At the GGA-PBEsol level, iridium-site nickel (Ni_Ir) in IrPdGe (P4/nmm, tetragonal) (substitution level 1/8) shows a N(E) within ~0.4 eV of EF of 0.661 states/eV per atom.
At the r²SCAN level, Pd2NiAg3Sn2 (Pm, monoclinic) shows a unit-cell edge length a of 4.957 Å, a length of lattice vector b of 4.607 Å and a cell parameter along the c axis of 5.836 Å.
According to r2SCAN+SOC, Gd2CoAl4Ge2 (I4/mmm, tetragonal) has a net magnetic moment μ of 1.58 μB/atom.
According to r²SCAN, the (001) surface of La3Ru2Cu4 (C2/m) (8.0 Å film) has a surface energy σ of 1.03 J/m².
According to vdW-DF2, silicon-site bismuth (Bi_Si) in Ti2SiN (P6_3/mmc, hexagonal) (substitution level 1/8) (remark: doubtful: it includes the strain energy of another functional's geometry) has a ΔE_sub of 2.32 eV.
At the HSE level, Ti substituting for Cd in CdP2 (Pna21) (1 in 8) shows a unit-cell edge length a of 9.923 Å, a length of lattice vector b of 5.438 Å, a cell parameter along the c axis of 5.204 Å, a mean distance between the dopant and its 4 nearest neighbours of 2.561 Å and a ΔV_atom/V_atom of -0.283 %.
According to GGA-PBEsol, an isolated sheet of GaAlSe3 has an electron affinity (EA) of 4.40 eV.
According to rev-vdW-DF2, an isolated sheet of InGa3Te2Se2 (Cm, monoclinic) (1-layer-thick film) has a hole effective mass (harmonic mean over directions) of 0.205 m_0.
At the LDA level, a neutral silicon antisite on the germanium site (Si_Ge) (site 1 of 3) in Ge3Si6C (Imm2, orthorhombic) (50 atoms per supercell, pure elements as reference) (remark: doubtful: it includes the strain energy of another functional's geometry) shows an E_form of -0.06 eV.
According to PET-MAD-S 1.6+D3(BJ) (machine-learned potential), RhSbS3 (P2_1/m, monoclinic) (remark: without LO-TO splitting) has a highest Γ-point phonon frequency of 333 cm⁻¹.
According to HSE, a (100)-oriented surface of Au5Ag2 (C2/c, monoclinic) (film thickness 12.8 Å) has a work function of 4.81 eV.
At the GGA-PBEsol level, a (11-20)-oriented surface of MgCd2Se2Te (P3m1, trigonal) (film thickness 4.4 Å) shows an ionization potential (IP) of 5.80 eV.